[WC] NiTi2, (111) film, about 10 Å thick, with Ta for the outermost Ti (remark: doubtful): work function φ = 3.55 eV
[PW91] Ti2N2O [Cmc21]: calculated min. direct gap = 2.113 eV
[DFT (PBE)] Hf3W3Al2C4 [P3m1]: N(E) within ~0.4 eV of EF = 0.370 states/eV per atom
[DFT (PBEsol)] Ga6P2AsSb3 [Pm]: calculated energy of the lowest unoccupied state relative to the highest occupied state = 0.000 eV